Calculated properties

interstitial nitrogen just below the aluminum-terminated (100) surface of RuAl, N: 1.4 at./nm², strongest-binding site ≤ 2.15 Å deep
functional: rev-vdW-DF2
N height above the topmost atoms of the clean surface: -1.23 Å
N–Al nearest-neighbour distance: 1.86 Å
N–Ru nearest-neighbour distance: 2.08 Å
Bader charge of the nitrogen atom: -1.66 e